Computed values

formula; space group; system; method; result
CdI2-type MgI2; -; sheet, thickness 1 layer; r2SCAN+D3(BJ); valence band maximum below the vacuum level 6.74 eV
(100) Cu2TlTe2 surface; I4/mmm; t_film = 7.8 Å; r²SCAN; E_surf 0.30 J/m2
(11-20) Zn2SSe surface; P3m1; t_film = 5.9 Å; HSE06@PBE; electron affinity (EA) 3.34 eV
(110) Fe2PtNi surface; Pmmm; t_film = 4.3 Å; WC; magnetic moment per atom 1.77 μB per atom
(110) CoN surface; F-43m; t_film = 6.0 Å; PBE; "average nearest-neighbour interatomic distance 1.786 angstrom; film thickness t from the outermost nuclear positions 4.629 angstrom; shortest interatomic contact 1.761 angstrom"
(010) Pb6SeS5 surface; C2/m; t_film = 19.2 Å; optB88-vdW; valence band maximum below the vacuum level 4.42 eV
Sr4In2PN; Amm2; -; PBE; "a 5.565 angstrom; b 3.925 angstrom; lattice parameter c 22.35 angstrom; theoretical density 4.253 g/cm^3; average nearest-neighbour interatomic distance 2.859 angstrom; shortest interatomic contact 2.602 angstrom"
In3Al2As5; R3m; Mg incorporated on the In sublattice (site 2 of 3), 1-in-12 replacement; r²SCAN; "a 4.176 angstrom; lattice parameter c 51.70 angstrom; average of the 4 shortest interatomic distances from the doping site 2.561 angstrom; lattice volume change on a per-atom basis -0.533 %"
(11-20) NiCu surface; P-6m2; t_film = 8.6 Å; PET-OMat-S (machine-learned potential); E_surf 2.09 J/m2
HfTiNbN3; C2; -; r²SCAN; theoretical electronic band gap 0.00 eV
InGaTe2; R-3m; As incorporated on the Te sublattice, As doping level: 12.5%; r²SCAN; density of electronic states g(E) within roughly 0.4 eV on either side of the Fermi level 0.338 states/eV per atom
(100) TaMoN surface; P4/nmm; t_film = 7.7 Å; vdW-DF2; E_vac − E_F 3.81 eV